First-principles data

[vdW-DF3-opt1] MnP-type RhSb(001) slab, 12.6 Å film: work function = 4.7 eV
[r²SCAN] HgIn2PbCl4 [#12]: hole mass (harmonic mean over directions) = 0.654 m_e
[r²SCAN] AcScO3 [#74], Zr-on-Ac substitution, 1 in 8: calculated widest gap near the Fermi level = 3.756 eV, calculated gap between filled and empty levels = 0.751 eV
[MACE-MPA-0 (machine-learned potential)] TaAu2Cu [P4/mmm], neutral Au-on-Ta antisite, 32-atom cell, from the pure elements: formation energy = 0.9 eV